Crystal & Space group & System & Method & Remark & Result \\
\hline
Al$_{6}$GaInB$_{4}$As$_{12}$ & P1 & - & PBE & - & density 4.335 g/cm³; mean distance to the nearest neighbour 2.260 Å; lattice constant a 6.743 Å; lattice constant b 7.698 Å; lattice constant c 10.24 Å; mean distance from Ga to its 4 nearest neighbours 2.456 Å \\
AuPt$_{3}$ & Pm$\bar{3}$m & - & EAM (force field) & - & volume 16.1 Å³/atom \\
SnSiO$_{4}$(010) & Pc & 10.7 Å thick film & PBEsol & - & ionization energy 7.97 eV \\
InBP$_{2}$ & R3m & - & PBE & - & volume 18.6 Å³/atom \\
HfSSe & P3m1 & isolated sheet, 2L & HSE06 & doubtful & ionization energy 6.18 eV \\
Mg2PdZn & P4/mmm & (110) surface, 4.5 Å film & PBEsol & - & work function 3.81 eV \\
cuprite-type Ag$_{2}$O(111) & Pn$\bar{3}$m & 5.4 Å thick film & vdW-DF-C09 & - & electron affinity 4.53 eV \\
ZrHf$_{2}$S$_{6}$ & C2/m & - & PBE & doubtful & mean electron effective mass 0.59 m_e \\
CoPt & R-3m & (11-20) surface, 9.3 Å film & rev-vdW-DF2 & doubtful: it includes the strain energy of another functional's geometry & surface energy 2.38 J/m2 \\
Al$_{2}$PAs & P$\bar{4}$m2 & neutral As$_{\mathrm{Al}}$ center, vs. pure elements, 32 atoms/cell & WC & doubtful: it includes the strain energy of another functional's geometry & formation energy 2.38 eV \\
AgLi$_{5}$Cl$_{6}$ & C2/m & neutral V$_{\mathrm{Li}}$ center (site 1 of 3), supercell of 24 atoms & LDA & - & mean outward shift of the defect site's first shell of neighbours 0.076 Å; largest shift of a host atom 0.164 Å \\
Na2O & Fm-3m & (111) surface, 16.0 Å film & LDA & - & ionization energy 3.40 eV \\